Computed values

TaHf3Se8 (P2/m, no. 10), freestanding sheet, 1-layer-thick film by rVV10 → formation energy from the elements -1.01 eV/atom
W4V8Zr4C5N3 (Fmm2, no. 42) by MACE-MPA-0 (machine-learned potential) → formation energy from the elements -0.47 eV/atom
TiHf2La4O12 (R-3, no. 148) by HSE06 → formation energy from the elements -3.64 eV/atom
GeBiSbTe4 (Pm, no. 6), freestanding sheet, 1-layer-thick film by LDA (remark: doubtful: it includes the strain energy of another functional's geometry) → formation energy from the elements -0.07 eV/atom
Cu2Pd3W (P4/mmm, no. 123) by r²SCAN+SOC (remark: doubtful: it includes the strain energy of another functional's geometry) → formation energy from the elements -0.05 eV/atom
Cd2Ge2PAs3 (C2, no. 5) by HSE06 → formation energy from the elements -0.15 eV/atom
Pd3K2Te4 (Fmmm, no. 69) by LDA (remark: doubtful: it includes the strain energy of another functional's geometry) → formation energy from the elements -0.57 eV/atom
SnHf6C (R-3, no. 148) by PET-OMAD-S (machine-learned potential) → formation energy from the elements -0.36 eV/atom
GaAlZn4Ag2O8 (Amm2, no. 38) by r2SCAN → formation energy from the elements -1.66 eV/atom
Mn2Sc2SiGe (Pmn2_1, no. 31) by MACE-MPA-0 (machine-learned potential) (remark: not the ground state) → formation energy from the elements -0.61 eV/atom
Al2Cu4AgNi (R3m, no. 160) by SevenNet-0 (machine-learned potential) → formation energy from the elements -0.16 eV/atom
Ca3Sr2Ba (P4/mmm, no. 123) by r²SCAN+SOC → formation energy from the elements 0.03 eV/atom
AuAgY3La (I4/mmm, no. 139) by MACE-MPA-0 (machine-learned potential) → formation energy from the elements -0.39 eV/atom
Ga2Ag2TeSe3 (P1, no. 1) by LDA (remark: doubtful: it includes the strain energy of another functional's geometry) → formation energy from the elements -0.21 eV/atom
zircon dysprosium vanadate by r2SCAN → formation energy from the elements -3.23 eV/atom
Mg3Au2In (P4/mmm) by PET-MAD-S 1.6 (machine-learned potential) → formation energy from the elements -0.46 eV/atom